First-principles data

| Formula | Symmetry | Case | Theory | Surface energy σ [J/m^2] |
|---|---|---|---|---|
| FeNi8 | I4/mmm, no. 139 | (301) slab, FeNi8 termination above FeNi8 | r2SCAN | 2.2 |